First-principles data

r2SCAN meta-GGA predicts that Ca2Ag2Al5Ga [Amm2] has an average distance from Al to its 5 nearest neighbors of 2.688 Å.